Simulation summary

Within DFT (LDA), α-lead tin fluoride is found to have a total energy with respect to the C2221 (form 1) phase of -44.13 meV per atom.